DFT results

We ran LC-ωPBE-D3(BJ)/SMD//B3LYP-D4 on the aqueous cleavage of the Ge-H bond of GeF3-H by F⁻ (3 further explicit waters, etchant at 1 mol/L, associative path) (remark: this method missed its lab check) and found that its relative Gibbs energy of the pre-reactive complex (25 °C, separated reactants as zero) is 34.2 kJ mol⁻¹, its G_rel of the intermediate (adduct, 25 °C, separated reactants as reference) is -12.4 kJ mol⁻¹, its Gibbs energy of the second transition state relative to the separated reactants (Ge-F forms, Ge-H breaks and 3 H transfers, 25 °C) is 78.2 kJ/mol and its ΔG(separated reactants → product complex) at 25 °C is -46.5 kJ mol⁻¹. We ran ωB97M-V/C-PCM//B3LYP-D4 on Ge–O bond cleavage in GeCl3-OGeH3 (a cluster model of GeO2) by F⁻ in aqueous solution (associative pathway, 3 additional explicit waters, etchant concentration 1 mol/L) (remark: this method missed its lab check) and found that its relative Gibbs energy of the pre-reactive complex (25 °C, separated reactants as zero) is 49.2 kJ mol⁻¹, its relative free energy ΔG of the adduct IM1 at 25 °C (separated reactants taken as zero) is -19.5 kJ mol⁻¹, its free energy of the second transition state (formation of the Ge–O bond) relative to the isolated reactants at 25 °C is -9.9 kJ mol⁻¹, its G_rel of intermediate 2 (adduct, 25 °C, reference: reactants at infinite separation) is -30.4 kJ mol⁻¹, its ΔG‡ of TS3 (step with 3 H transfers) with respect to the separated reactants at 25 °C is -8.1 kJ mol⁻¹ and its relative Gibbs energy of intermediate 3 (adduct, 25 °C, separated reactants = 0) is -35.9 kJ mol⁻¹. We ran LC-ωPBE-D3(BJ)/SMD//B3LYP-D4 on the aqueous oxidation of the Si-Si bond of SiH-Si at a corner of a ten-atom cage cut from silicon and capped with H, as on a (111) face (a cluster model of silicon) by H2O2 (oxidation by a one-step mechanism, 1 mol dm⁻³ etchant, 3 explicit water molecules added) (remark: this method missed its lab check) and found that its relative Gibbs energy of the pre-reactive complex (25 °C, separated reactants as zero) is 29.1 kJ mol⁻¹, its Gibbs energy of the transition state relative to the separated reactants (2 Si-O bonds form, Si-Si breaks and O-O breaks, 25 °C) is 139.3 kJ/mol and its ΔG(separated reactants → product complex) at 25 °C is -428.6 kJ mol⁻¹. We ran PBE0-D3(BJ)/SMD//B3LYP-D4 on the aqueous cleavage of the Si-O bond of SiF3-OSiH3 (a cluster model of SiO2) by water (helped by ethylenediamine) (3 further explicit waters, etchant at 1 mol/L, associative path) (remark: this method missed its lab check) and found that its relative Gibbs energy of the pre-reactive complex (25 °C, separated reactants as zero) is 31.7 kJ mol⁻¹, its relative free energy ΔG of the adduct IM1 at 25 °C (separated reactants taken as zero) is -50.9 kJ mol⁻¹, its free energy of the second transition state (Si–O bond formation and hydrogen transfer) with respect to the isolated reactants at 25 °C is -5.5 kJ mol⁻¹, its G_rel of intermediate 2 (adduct, 25 °C, reference: reactants at infinite separation) is -37.6 kJ mol⁻¹, its free energy of the third transition state (Si-O bond breaking with hydrogen transfer) with respect to the isolated reactants at 25 °C is -5.1 kJ mol⁻¹ and its ΔG(separated reactants → product complex) at 25 °C is -49.9 kJ mol⁻¹. We ran r2SCAN-D4/SMD//B3LYP-D4 on the Ga(OH)2(H2O)-OZn(OH)(H2O)2 + HCl reaction in water (Ga-O cleavage, cluster model of In, Ga, Zn or Sn oxide, e.g. IGZO, ITO) (3 additional explicit water molecules, 1 M preassociated etchant, incoming ligand binds to the metal first) (remark: this method missed its lab check; includes the metal's uptake of water; the metal may hold too few waters; forms with a further bridge, which can be much lower, were left out) and found that its relative Gibbs energy of the pre-reactive complex (25 °C, separated reactants as zero) is -59.5 kJ mol⁻¹, its G(TS1) − G(separated reactants) for Ga–Cl formation at 25 °C is -31.3 kJ mol⁻¹, its Gibbs free energy of the intermediate (bond intact, new non-water ligand on the metal) relative to the separated reactants at 25 °C is -51.0 kJ mol⁻¹, its Gibbs energy of the Ga–O cleavage transition state (TS2) at 25 °C measured from the reactants at infinite separation is -21.9 kJ mol⁻¹ and its ΔG(separated reactants → product complex) at 25 °C is -25.9 kJ mol⁻¹. When the hydrolysis by H2O(l) of the Si–N linkage in hydrogen-rich nitride or polysilazane modeled as the SiH(NH2)2-NHSiH3 cluster (associative pathway in pure water, 3 extra explicit H2O) is calculated with DLPNO-CCSD(T)/CBS//B3LYP-D4 plus ωB97M-V/SMD solvation (remark: this method missed its lab check), the relative Gibbs energy of the pre-reactive complex (25 °C, separated reactants as zero) is 17.2 kJ mol⁻¹, the G(TS1) − G(separated reactants) for Si–O formation at 25 °C is 83.1 kJ mol⁻¹, the relative free energy ΔG of the adduct IM1 at 25 °C (separated reactants taken as zero) is -11.5 kJ mol⁻¹, the Gibbs energy ΔG of transition state 2 (transfer of hydrogen) relative to the infinitely separated reactants at 25 °C is 28.5 kJ mol⁻¹, the G_rel of intermediate 2 (adduct, 25 °C, reference: reactants at infinite separation) is 29.8 kJ mol⁻¹ and the relative Gibbs energy of intermediate 3 (adduct, 25 °C, separated reactants = 0) is 12.3 kJ mol⁻¹. When Mo–O bond cleavage in MoO2(OH)-OMoO2OH (a cluster model of MoO3) by HCl in aqueous solution (3 additional explicit water molecules, 1 M preassociated etchant, incoming ligand binds to the metal first) is calculated with ωB97M-V/SMD//B3LYP-D4 (remark: this method missed its lab check; includes the metal's uptake of water; the metal may hold too few waters; forms with a further bridge, which can be much lower, were left out), the relative Gibbs energy of the pre-reactive complex (25 °C, separated reactants as zero) is 5.1 kJ mol⁻¹, the G(TS1) − G(separated reactants) for Mo–Cl formation at 25 °C is 22.8 kJ mol⁻¹, the ΔG for forming the first intermediate, with the bond unbroken and a new non-water ligand on the metal, from the separate reactants at 25 °C is -19.4 kJ mol⁻¹, the Gibbs energy ΔG of transition state 2 (transfer of hydrogen) relative to the infinitely separated reactants at 25 °C is 15.5 kJ mol⁻¹, the ΔG(separated reactants → Int2) at 25 °C, with the bond still intact and a new ligand other than water on the metal is 14.8 kJ mol⁻¹ and the relative Gibbs energy of TS3 (Mo-O scission, 25 °C, separated reactants = 0) is 69.3 kJ mol⁻¹. We ran r2SCAN-D4/SMD//B3LYP-D4 on the aqueous cleavage of the Si-O bond of Si(CH3)-O at a corner of the cage Si4O6, whose other corners bear H (a cluster model of a low-k organosilicate) by HF2⁻ (associative pathway, 3 additional explicit waters, etchant concentration 1 mol/L) (remark: this method missed its lab check) and found that its relative Gibbs energy of the pre-reactive complex (25 °C, separated reactants as zero) is 28.2 kJ mol⁻¹, its G(TS1) − G(separated reactants) for Si–F formation at 25 °C is 45.1 kJ mol⁻¹, its G_rel of the intermediate (adduct, 25 °C, separated reactants as reference) is 27.4 kJ mol⁻¹, its relative Gibbs energy of TS2 at 25 °C (Si-O cleavage and 2 H transfers, separated reactants set to zero) is 33.2 kJ mol⁻¹ and its ΔG(separated reactants → product complex) at 25 °C is -50.1 kJ mol⁻¹. We ran r2SCAN-D4/SMD//B3LYP-D4 on the oxidation of the Si–H bond in the silicon cluster model Si(SiH3)3–H by HO2⁻ in aqueous solution (3 more waters included explicitly, 1 mol dm⁻³ etchant, oxidation proceeds stepwise) (remark: this method missed its lab check) and found that its relative Gibbs energy of the pre-reactive complex (25 °C, separated reactants as zero) is 21.3 kJ mol⁻¹, its G(TS1) − G(separated reactants) for Si–O formation at 25 °C is 35.2 kJ mol⁻¹, its G_rel of the intermediate (adduct, 25 °C, separated reactants as reference) is 24.1 kJ mol⁻¹, its ΔG‡ of TS2 for H transfer with O–H formation, Si–H cleavage and O–O cleavage at 25 °C, measured from the separated reactants is 45.5 kJ mol⁻¹ and its ΔG(separated reactants → product complex) at 25 °C is -405.9 kJ mol⁻¹. When the wet-etch step in which aqueous HF2⁻ breaks the SiH-Si dimer backbond of the H-capped Si9 cage cut from Si(100) (reactants plus 3 explicit H2O, etchant conc. 1 M, direct non-adduct route) is calculated with LC-ωPBE-D3(BJ)/SMD//B3LYP-D4 (remark: this method missed its lab check), the relative Gibbs energy of the pre-reactive complex (25 °C, separated reactants as zero) is 31.3 kJ mol⁻¹, the ΔG‡ of the first step (concerted Si–F formation and Si–Si cleavage) measured from the separated reactants at 25 °C is 137.3 kJ mol⁻¹, the Gibbs free energy of the intermediate (bond cleaved, new group on the central atom) relative to the separated reactants at 25 °C is 112.8 kJ mol⁻¹, the relative Gibbs energy of TS2 (2 H transfers, 25 °C, separated reactants = 0) is 124.0 kJ mol⁻¹ and the ΔG(separated reactants → product complex) at 25 °C is -32.8 kJ mol⁻¹. When the SiON wet-etch step in which HF and H3O⁺ jointly cleave the Si-N bond of the model cluster Si(NHSiH3)(OSiH3)(OH)-NHSiH3 in water (3 additional explicit water molecules, 1 M preassociated etchant, associative pathway) is calculated with ωB97M-V/SMD//B3LYP-D4 (remark: this method missed its lab check), the relative Gibbs energy of the pre-reactive complex (25 °C, separated reactants as zero) is 16.4 kJ mol⁻¹, the Gibbs energy of activation for TS1 measured from the separated reactants (Si-F formation and H transfer, 25 °C) is 26.6 kJ mol⁻¹, the relative free energy ΔG of the adduct IM1 at 25 °C (separated reactants taken as zero) is -9.9 kJ mol⁻¹, the G_rel of intermediate 2 (adduct, 25 °C, reference: reactants at infinite separation) is -10.0 kJ mol⁻¹, the Gibbs energy ΔG of transition state 2 (transfer of hydrogen) relative to the infinitely separated reactants at 25 °C is -8.2 kJ mol⁻¹ and the relative Gibbs energy of intermediate 3 (adduct, 25 °C, separated reactants = 0) is -32.6 kJ mol⁻¹. We ran PBE0-D3(BJ)/SMD//B3LYP-D4 on the aqueous cleavage of the Si-O bond of Si(OH)3-OB(OH)3⁻ (a cluster model of borosilicate glass) by F⁻ (associative pathway, 3 additional explicit waters, etchant concentration 1 mol/L) (remark: this method missed its lab check; continuum solvation is poor at so high a charge) and found that its relative Gibbs energy of the pre-reactive complex (25 °C, separated reactants as zero) is 18.4 kJ mol⁻¹, its G(TS1) − G(separated reactants) for Si–F formation at 25 °C is 67.6 kJ mol⁻¹, its relative free energy ΔG of the adduct IM1 at 25 °C (separated reactants taken as zero) is 62.1 kJ mol⁻¹, its G_rel of intermediate 2 (adduct, 25 °C, reference: reactants at infinite separation) is 74.2 kJ mol⁻¹, its relative Gibbs energy of TS3 (Si-O scission, 25 °C, separated reactants = 0) is 82.4 kJ mol⁻¹ and its ΔG(separated reactants → product complex) at 25 °C is 35.1 kJ mol⁻¹.